Ti incorporated on the Zr sublattice (TiZr) in HgZr (space group P4/mmm) (1 out of 16) was studied in r2SCAN (remark: doubtful), where its density of states within about 0.4 eV of the Fermi level equals 0.798 states/eV per atom, its spin polarisation near the Fermi level equals -5.19 % and its net spin moment of the cell equals 3.974 μB. Ta2Mo2Se5Te3 (space group P3m1) was studied in LDA, where its density of states within about 0.4 eV of the Fermi level equals 0.423 states/eV per atom and its largest spin moment on one atom equals 0.000 μB. Sn2Zr4CN (space group P-3m1) was studied in BLYP, where its density of states within about 0.4 eV of the Fermi level equals 0.433 states/eV per atom. Within AM05+U, InGd (space group R-3m) is found to have a density of states within about 0.4 eV of the Fermi level of 0.658 states/eV per atom, a spin polarisation near the Fermi level of 11.72 % and a largest spin moment on one atom of 6.960 μB.